Simulation summary

r2SCAN run on Tl3Sr2BiO8 (R3m) finished: convex hull distance ΔE_hull = 89 meV/atom, cohesive energy per atom = 3.98 eV/atom, density = 7.79 g/cc, formation energy with SOC = -1.441 eV/atom